First-principles data

## Fe6AlGaSi4 [I4/mmm]
TPSS results
remark: doubtful: it includes the strain energy of another functional's geometry
formation energy referenced to the P4/mmm phases of Fe3AlSi2 and Fe3GaSi2: -0.940 meV per atom